Simulation summary

1. alumotantite (AlTaO4), F at an interstitial site: the study of a defect (r2SCAN, against HSE06's band edges) ΔH_f of the defect at E_F = E_VBM + E_g/2 in its most favorable growth limit 4.13 eV, ΔE_f of the interstitial (E_F at mid-gap, μ of the pure element) 1.23 eV, defect formation energy at mid-gap on the lowest-energy site under the most favorable growth conditions 4.13 eV
2. Hg2CdTe2S (Cmc2_1), Cl at an interstitial site: the study of a defect (r2SCAN+rVV10, against HSE06's band edges) ΔH_f of the defect at E_F = E_VBM + E_g/2 in its most favorable growth limit 1.06 eV, ΔE_f of the interstitial (E_F at mid-gap, μ of the pure element) -0.38 eV
3. triclinic WO3 (P-1), interstitial S: the study of a defect (r2SCAN, against HSE06's band edges) ΔH_f of the defect at E_F = E_VBM + E_g/2 in its most favorable growth limit -2.20 eV, ΔE_f of the interstitial (E_F at mid-gap, μ of the pure element) -2.20 eV
4. Al4GeO8 (C2/m), Au at an interstitial site: the study of a defect (r2SCAN, against HSE06's band edges) ΔH_f of the defect at E_F = E_VBM + E_g/2 in its most favorable growth limit 3.49 eV, formation energy of interstitial Au at mid-gap, referenced to elemental Au 3.49 eV